Calculations on a (10-11)-oriented surface of K2Sn(NH2)6 (R-3) (outermost layer H, subsurface NH2, from the bulk band edges) with DFT-r2SCAN yield an ionization energy of 4.63 eV.